Computed values

- a-Si$_3$N$_4$ with 4.3 NH$_2$/nm² and 4.3 NH/nm², TiI4 adsorbed, 1.16 nm² of surface per supercell: optB88-vdW//r²SCAN+rVV10 (remark: not checked against measurements; one patch of a glass that a learned potential made; the slab has a lower form) molecular E$_{ads}$, negative for exothermic adsorption -1.33 eV
- amorphous SiO2 with 4.1 OH per nm², N,N-dimethylaniline adsorbed, 1.45 nm² cell: HSE06-D3(BJ)//r²SCAN+rVV10 (remark: not checked against measurements; one patch of a glass that a learned potential made; the slab has a lower form) molecular E$_{ads}$, negative for exothermic adsorption -1.19 eV
- clean tungsten (110) surface, HfI4 adsorbed on a full inhibitor layer of 3-hexyne (bound by hexyne → C6H9* + ½ H2; 3.4 per nm²), 1.48 nm² of surface per supercell: rev-vdW-DF2//r²SCAN+rVV10 (remark: not checked against measurements) molecular E$_{ads}$, negative for exothermic adsorption -0.52 eV
- a-Al$_2$O$_3$ with a surface OH coverage of 7.2 per nm², WCl5 adsorbed on a full inhibitor layer of acetylacetone (enol) (bound by Hacac + OH* → C5H7O2* + H2O; 3.6 per nm²), less one molecule per cell,, 1.11 nm² of surface per supercell: optB88-vdW//r²SCAN+rVV10 (remark: not checked against measurements; one patch of a glass that a learned potential made; the slab has a lower form) molecular E$_{ads}$, negative for exothermic adsorption -1.28 eV
- TiN (100), bare, tricarbonyl(2,3-dimethylbutadiene)ruthenium adsorbed on a full inhibitor layer of ethanol (bound by EtOH → C2H5O* + ½ H2; 6.7 per nm²), less one molecule per cell,, 1.78 nm² of surface per supercell: rev-vdW-DF2//r²SCAN+rVV10 (remark: not checked against measurements; its electronic state is in doubt) molecular E$_{ads}$, negative for exothermic adsorption -0.51 eV
- clean ruthenium (0001) surface, RuO4 adsorbed on a full inhibitor layer of trimethylamine (bound by NMe3 → C3H8N* + ½ H2; 3.2 per nm²), 1.57 nm² of surface per supercell: r²SCAN+rVV10 (remark: not checked against measurements) molecular E$_{ads}$, negative for exothermic adsorption -4.32 eV
- clean copper (111) surface, MoCl5 adsorbed on a full inhibitor layer of ethanol (bound by EtOH → C2H5O* + ½ H2; 4.7 per nm²), 1.48 nm² of surface per supercell: rev-vdW-DF2//r²SCAN+rVV10 (remark: not checked against measurements; the inhibitors move aside, over an unknown barrier) molecular E$_{ads}$, negative for exothermic adsorption -2.10 eV